- Pt7Au (Fm-3m): EAM (force field) lowest Γ-point phonon frequency excluding acoustic modes (imaginary reported as negative) 61.45 cm⁻¹
- Sr2CaGa3Sn3H3 (R3): r2SCAN lowest Γ-point phonon frequency excluding acoustic modes (imaginary reported as negative) 73.51 cm⁻¹